{"formula": "Pd3Co5Si8", "sg": "Cm, monoclinic", "case": "+1% uniaxial strain parallel to [100]", "xc": "PBE", "lattice constant a [Å]": 12.05, "lattice constant b [Å]": 6.511, "lattice constant c [Å]": 5.311, "density [g/cm³]": 6.684, "mean distance to the nearest neighbour [Å]": 2.305, "shortest distance from Si to its first shell of neighbours [Å]": 2.239}